Computed values

Crystal  Symmetry  Method  Remark  YGaAlAs3–YGaBAs3 mixing energy (C2221 endmembers as reference) [meV atom⁻¹]
Y2Ga2AlBAs6  C2, no. 5  hybrid DFT (HSE06)  doubtful: the cell and its end members may not have kept one structure  -4.053